Computed values

| Compound | System | Theory | Remark | RA_↑ [fΩ m²] | Specific resistance for spin-down electrons [fΩ m²] |
|---|---|---|---|---|---|
| Co solute at the Cu Σ5(210)[001] STGB (fcc) | taking the place of copper atoms, 7.0 solute atoms per square nanometre | r2SCAN + Landauer transport | this method missed its lab check on pure metals' clean boundaries; the solute hardly binds there; the solute's site lies off the boundary plane; the functionals differ widely on the added resistance; what a magnetic solute adds depends strongly on the functional | 0.318 | 0.827 |